First-principles data

chromium selenide bromide (space group P3m1, no. 156), nanosheet, 1 layer; HSE06 hybrid DFT; calculated band gap 2.5 eV
Ag₂CdSnTe₃Se (space group Cm, no. 8); HSE06 hybrid DFT; calculated band gap 0.6 eV